C15H13N3O2 [Pc] was studied in r2SCAN+rVV10, where its formation energy equals -0.01 eV per atom.
BaSr5Po6 [C2/m] was studied in r2SCAN+rVV10, where its formation energy equals -1.77 eV per atom.
Within r2SCAN, Y4Pd3Al [Pmm2] is found to have a formation energy of -0.79 eV per atom.
Within r2SCAN, V2Co9Ga [P4/mmm] is found to have a formation energy of -0.03 eV per atom.